| Compound | Symmetry | Theory | Mean bond length between the Ir site and its 12 nearest neighbours [Å] |
|---|---|---|---|
| Ir3Ni4 | C2/m | DFT-r2SCAN | 2.587 |
| Ni-Ir-Pt-Cu compound Ni₃Ir₂PtCu₉ | Cm | DFT-PBEsol | 2.603 |
| Ir-Ag-Cu compound IrAgCu₂ | P2/m | DFT-PBEsol | 2.675 |
| Ir-Cu compound IrCu₁₁ | C2/m | DFT-r2SCAN | 2.570 |